{"formula": "the gas-phase ligand exchange SiH2I2 + Al(C2H5)3 → SiH2ICH2CH3 + Al(C2H5)2I", "xc": "ωB97M-V//ωB97X-D3(BJ)", "Eckart tunneling correction factor for the highest transition state at 100 °C": 1, "Eckart tunneling correction factor for the highest transition state at 200 °C": 1, "Eckart tunneling correction factor for the highest transition state at 300 °C": 1, "Eckart tunneling correction factor for the highest transition state at 400 °C": 1}
{"formula": "the gas-phase ligand exchange ReF6 + AlI3 → ReF5I + AlFI2", "xc": "ωB97M-V//ωB97X-D3(BJ)", "Eckart tunneling correction factor for the highest transition state at 100 °C": 1, "Eckart tunneling correction factor for the highest transition state at 200 °C": 1, "Eckart tunneling correction factor for the highest transition state at 300 °C": 1, "Eckart tunneling correction factor for the highest transition state at 400 °C": 1}
{"formula": "ligand redistribution AlF3(g) + BBr3(g) → AlBrF2(g) + BBr2F(g)", "xc": "ωB97M-V//ωB97X-D3(BJ)", "Eckart tunneling correction factor for the highest transition state at 100 °C": 1, "Eckart tunneling correction factor for the highest transition state at 200 °C": 1, "Eckart tunneling correction factor for the highest transition state at 300 °C": 1, "Eckart tunneling correction factor for the highest transition state at 400 °C": 1}
{"formula": "gas-phase ligand metathesis Sb(N(CH3)2)3 + SiH2Cl2 ⟶ Sb(N(CH3)2)2Cl + SiH2ClN(CH3)2", "xc": "ωB97M-V//ωB97X-D3(BJ)", "Eckart tunneling correction factor for the highest transition state at 100 °C": 1, "Eckart tunneling correction factor for the highest transition state at 200 °C": 1, "Eckart tunneling correction factor for the highest transition state at 300 °C": 1, "Eckart tunneling correction factor for the highest transition state at 400 °C": 1}
{"formula": "ligand redistribution HfI4(g) + TiCl4(g) → HfClI3(g) + TiCl3I(g)", "xc": "ωB97M-V//ωB97X-D3(BJ)", "Eckart tunneling correction factor for the highest transition state at 100 °C": 1, "Eckart tunneling correction factor for the highest transition state at 200 °C": 1, "Eckart tunneling correction factor for the highest transition state at 300 °C": 1, "Eckart tunneling correction factor for the highest transition state at 400 °C": 1}
{"formula": "reaction IrCl3(g) + SiHCl3(g) → Ir(SiCl3)Cl2(g) + HCl(g)", "xc": "ωB97M-V//ωB97X-D3(BJ)", "Eckart tunneling correction factor for the highest transition state at 100 °C": 1, "Eckart tunneling correction factor for the highest transition state at 200 °C": 1, "Eckart tunneling correction factor for the highest transition state at 300 °C": 1, "Eckart tunneling correction factor for the highest transition state at 400 °C": 1}
{"formula": "the gas-phase protolysis SiH2(N(CH3)2)(NH2) + NH3 → SiH(N(CH3)2)(NH2)2 + H2", "xc": "ωB97M-V//ωB97X-D3(BJ)", "Eckart tunneling correction factor for the highest transition state at 100 °C": 4.9, "Eckart tunneling correction factor for the highest transition state at 200 °C": 2.4, "Eckart tunneling correction factor for the highest transition state at 300 °C": 1.8, "Eckart tunneling correction factor for the highest transition state at 400 °C": 1.5}